Relaxed structures from a DFT study of H on O's site in a stack of amorphous Ta2O5 between TiN(001) electrodes with 5.2 more O per nm²

They can include metastable forms and reference structures, such as a clean host or a free molecule. Learned potentials proposed many of the starting structures, and made any amorphous part.

A periodic cell (N65O112Ta40Ti65), relaxed in r2SCAN:
282
Lattice="10.79 0 0 0 10.79 0 -1.1909 1.031 29.9205" pbc="T T T"
Ti 9.578 1.32 0.029
Ti 7.059 2.879 0.056
Ti 0.539 3.756 0.082
Ti 6.288 7.121 0.092
Ti 1.273 10.406 0.105
N 4.998 2.498 0.246
N 2.547 4.182 0.202
N 0.025 5.85 0.24
N 4.161 6.7 0.24
N 8.343 7.482 0.231
N 7.495 0.842 0.287
N 0.901 1.7 0.282
N 9.155 3.313 0.296
N 6.709 4.97 0.273
N 1.728 8.354 0.271
N 5.877 9.181 0.265
N 9.997 9.986 0.281
N 3.342 0.06 0.368
Ti 5.435 0.438 0.372
N 5.433 0.445 2.313
N 9.588 1.272 2.322
Ti 0.878 1.696 2.335
Ti 4.972 2.561 2.339
N 7.084 2.924 2.309
Ti 9.169 3.365 2.335
N 0.456 3.772 2.285
Ti 2.538 4.176 2.304
N 4.599 4.599 2.283
Ti 6.686 5.009 2.304
N 8.755 5.416 2.318
Ti 0.027 5.843 2.294
N 2.106 6.252 2.294
Ti 4.167 6.66 2.285
N 6.262 7.07 2.275
Ti 8.346 7.48 2.315
N 10.412 7.904 2.289
Ti 1.716 8.315 2.311
N 3.773 8.741 2.314
N 7.925 9.563 2.305
Ti 9.996 9.972 2.325
N 1.269 10.398 2.294
Ti 7.548 0.851 2.367
N 2.941 2.114 2.355
Ti 5.848 9.115 2.352
Ti 3.315 10.825 2.372
Ti 5.433 0.424 4.392
N 7.505 0.846 4.449
N 0.861 1.686 4.436
N 5.012 2.519 4.433
N 9.162 3.346 4.445
Ti 0.445 3.772 4.439
N 2.525 4.182 4.412
Ti 4.592 4.605 4.433
N 6.672 5.008 4.44
Ti 8.746 5.419 4.447
N 0.026 5.831 4.425
N 4.179 6.664 4.421
Ti 6.258 7.078 4.407
N 8.329 7.486 4.441
N 1.687 8.322 4.423
N 5.845 9.144 4.443
Ti 7.925 9.557 4.448
N 9.989 9.979 4.436
Ti 1.271 10.39 4.42
Ti 9.575 1.27 4.467
Ti 2.941 2.11 4.5
Ti 7.084 2.932 4.494
Ti 2.101 6.252 4.454
Ti 10.403 7.892 4.462
Ti 3.759 8.727 4.46
N 3.348 10.81 4.461
Ti 7.49 0.808 6.533
Ti 0.848 1.646 6.541
Ti 5.011 2.517 6.538
Ti 2.517 4.193 6.521
Ti 4.213 6.653 6.531
Ti 1.683 8.34 6.526
Ti 5.844 9.132 6.549
Ti 9.997 9.975 6.54
Ti 3.357 10.8 6.544
N 5.43 0.43 6.562
N 9.564 1.267 6.606
N 2.937 2.098 6.591
N 7.085 2.929 6.599
Ti 9.174 3.373 6.557
N 0.443 3.756 6.603
N 4.597 4.592 6.581
Ti 6.663 5.053 6.565
N 8.729 5.415 6.62
Ti -0.012 5.824 6.552
N 2.098 6.25 6.58
N 6.245 7.078 6.571
Ti 8.286 7.471 6.589
N 10.389 7.899 6.587
N 3.76 8.727 6.579
N 7.916 9.555 6.595
N 1.274 10.391 6.577
N 7.482 0.856 8.649
N 0.87 1.654 8.567
Ti 2.979 2.116 8.568
N 5.023 2.493 8.636
Ti 7.049 2.907 8.562
N 2.528 4.168 8.569
N 0.019 5.796 8.607
N 4.175 6.662 8.632
N 8.284 7.466 8.643
N 1.655 8.326 8.575
N 5.83 9.141 8.57
N 9.999 9.986 8.627
N 3.357 10.843 8.622
Ti 9.56 1.246 8.747
N 9.153 3.358 8.659
N 6.641 5.011 8.656
Ti 2.09 6.218 8.726
Ti 10.431 7.913 8.69
Ti 3.707 8.686 8.724
Ti 0.468 3.76 8.774
Ti 5.451 0.39 8.917
Ti 4.581 4.611 8.888
Ti 7.933 9.572 8.888
Ti 8.686 5.367 9.03
Ti 1.264 10.452 8.953
Ti 6.21 7.15 9.061
O 3.473 8.872 10.546
O 0.81 3.419 10.647
O 2.034 6.172 10.618
O -0.405 7.914 10.586
O 9.7 1.205 10.69
O 4.397 4.431 10.68
O 7.767 9.556 10.694
O 1.567 10.74 10.733
O 5.293 10.858 10.68
O 6.119 7.523 10.813
O 9.158 5.769 10.903
O 8.091 4.781 10.963
O 3.511 1.76 11.354
Ta 3.463 10.509 11.433
Ta 0.097 2.102 11.744
O 6.316 3.002 11.857
Ta 6.659 8.932 12.13
Ta 4.343 3.259 12.207
Ta 9.864 7.398 12.229
Ta 2.031 5.774 12.382
O 9.699 3.228 12.618
O 4.772 9.52 12.678
Ta 7.821 3.666 12.769
O 2.595 4.034 12.75
O 8.148 7.888 12.803
O 0.252 6.054 12.963
O -0.013 8.816 13.037
O 1.005 1.163 13.138
O 3.073 7.082 13.123
O 2.612 10.018 13.203
O 7.122 10.501 13.202
O 4.971 4.901 13.341
O 7.586 5.247 13.679
O 5.774 7.681 13.686
O 4.501 2.28 13.947
Ta 0.752 10.236 14.014
O 9.656 10.934 14.049
O 7.721 2.377 14.14
Ta 3.859 8.588 14.194
Ta 5.89 5.933 14.546
Ta 7.95 0.53 14.691
O 1.841 8.537 14.961
O 4.395 6.925 15.53
O 4.389 9.781 15.538
Ta 4.857 2.604 15.737
O 5.903 4.15 15.723
O 7.547 9.665 15.676
O 6.164 1.05 15.818
O 9.924 8.006 15.861
O 0.667 10.576 15.863
O 7.268 6.447 15.994
O 3.223 3.525 16.083
O 1.13 5.851 16.214
O 9.012 1.087 16.526
Ta 0.985 7.665 16.535
O 0.693 2.801 16.553
Ta 8.181 8.161 16.609
Ta 0.19 1.156 17.125
Ta 5.437 10.411 17.154
Ta 1.941 4.33 17.265
O 5.892 8.535 17.283
O 4.315 1.458 17.384
O 2.686 8.089 17.366
O 7.806 3.34 17.555
Ta 4.316 7.098 17.587
Ta 7.312 5.182 17.761
O 5.533 5.617 17.787
O 3.083 5.617 17.95
O 8.625 6.588 17.984
O 8.724 9.075 18.114
O 1.659 11.352 18.174
O 0.3 7.775 18.349
O 6.854 11.149 18.259
Ta 8.196 1.674 18.356
O 4.148 10.181 18.641
O 2.6 3.052 18.735
O 0.57 4.486 18.691
O 10.029 1.382 18.791
Ta 3.19 1.188 19.156
O 4.653 7.675 19.323
Ta 9.522 7.767 19.476
O 7.283 5.102 19.605
O 8.04 2.351 20.122
O 7.517 7.94 20.177
Ta 1.213 3.698 20.271
Ta 3.636 8.907 20.35
O 4.705 1.36 20.376
O 9.375 6.352 20.639
O 2.528 10.498 20.638
O 1.917 1.924 20.729
O 9.717 9.142 20.839
O 2.421 4.873 20.944
O 2.75 7.527 21.149
O -0.442 3.507 21.197
Ta 7.282 6.295 21.22
O 7.055 10.621 21.173
O 5.398 5.994 21.385
O 4.796 9.36 21.675
Ta 8.539 3.113 21.826
Ta 8.113 9.241 21.839
Ta 5.643 0.908 22.018
Ta 3.617 5.943 22.174
O 7.961 4.796 22.3
Ta 2.047 0.778 22.42
O 6.722 2.325 22.363
O 7.477 7.626 22.658
O 3.964 1.488 22.918
O 0.387 11.093 23.03
O 3.989 4.372 23.156
O 1.841 5.984 23.212
O 9.191 2.206 23.327
O 1.78 2.476 23.314
O 8.77 10.134 23.34
O 4.236 7.328 23.38
O 2.807 10.021 23.449
O 5.785 10.471 23.609
Ta 4.412 9.18 23.8
Ta 3.312 2.975 24.354
Ta 9.678 11.493 24.401
Ta 1.353 5.917 24.942
O 0.394 7.624 24.981
O 5.137 3.064 25.274
O 2.413 4.276 25.34
O -0.286 5.038 25.42
O 0.282 1.355 25.557
O 4.543 8.765 25.636
O 8.334 1.234 25.749
O 2.986 1.478 25.674
O 7.828 4.252 25.832
O 9.535 9.991 25.859
O 5.442 5.932 25.953
O 2.593 6.895 26.013
O 1.291 9.815 26.305
Ta 6.054 4.196 26.358
O 9.168 7.189 26.413
Ta -0.112 8.555 26.515
Ta 9.131 5.398 26.694
Ta 4.283 7.187 26.735
Ta 1.656 11.656 26.819
Ta 8.751 11.174 27.403
O 1.833 2.498 28.031
O 7.562 5.944 28.027
O 0.731 7.591 28.03
O 5.787 3.704 28.114
O 3.631 5.842 28.109
O 9.304 9.224 28.136
O 7.024 10.681 28.081
O -0.123 11.437 28.121
O 8.485 2.167 28.188
O -0.696 4.795 28.168
O 5.003 8.121 28.193
O 2.69 10.517 28.178
Ti 1.781 3.034 29.71
Ti 7.539 6.343 29.737
Ti 3.407 5.628 29.842
Ti 0.934 7.365 29.794
Ti 2.614 9.885 29.813
Ti 9.187 8.911 29.917
Ti 6.716 10.621 29.875
